compound; symmetry; case; functional; remark; result; observed
isolated slab with 6 metal-atom layers built from bulk P21/c HfO2 in the (100) orientation; -; 27 Å² surface cell, 1 HF added to each of the top and bottom faces; HSE06 on r2SCAN+rVV10 geometries; not checked against measurements; "surface formation energy (mean of both faces, relative to the crystal and free HF at 0 K) 0.5 J/m2; relative energy ΔE taking the bulk m-phase (P21/c) and isolated HF at 0 K as zero 137.4 meV per cation; energy of adsorption on the initially bare film, per HF (negative when energetically favoured) -2.268 eV"; -
a free-standing (111) film of 3 cation layers cut from monoclinic (P21/c) Hf0.5Zr0.5O2; -; Hf and Zr in alternate planes, with 4 H2O taken up on each face per 49 Å² cell; LDA on r2SCAN+rVV10 geometries; the same calculation in r2SCAN+rVV10 missed its lab check; "surface formation energy (mean of both faces, relative to the crystal and free H2O at 0 K) -0.5 J/m2; energy of adsorption on the initially bare film, per H2O (negative when energetically favoured) -1.597 eV"; -
a free-standing (110) film of 8 cation layers cut from monoclinic (P21/c) ZrO2; -; with 3 HCl taken up on each face per 39 Å² cell; one-shot HSE06 on r2SCAN+rVV10 orbitals and geometries; not checked against measurements; "surface formation energy (mean of both faces, relative to the crystal and free HCl at 0 K) -0.2 J/m2; relative energy ΔE taking the bulk m-phase (P21/c) and isolated HCl at 0 K as zero -55.8 meV per cation; energy of adsorption on the initially bare film, per HCl (negative when energetically favoured) -1.249 eV"; -
Al (354) surface; Fm-3m; unreconstructed (111) vicinal; LDA on rescaled PBEsol geometries; not checked against measurements; surface formation energy 1.1 J/m2; Al (Fm-3m): mean surface energy = 1.08 J/m² (at the melting point)
free-standing (110)-oriented anatase TiO2 film (I41/amd, 6 cation layers thick); -; no adsorbates; LDA on r2SCAN+rVV10 geometries; not checked against measurements; "surface formation energy (mean of both faces) 1.4 J/m2; absolute electrostatic potential energy difference between the vacuum regions on either side of the slab 0.00 eV"; -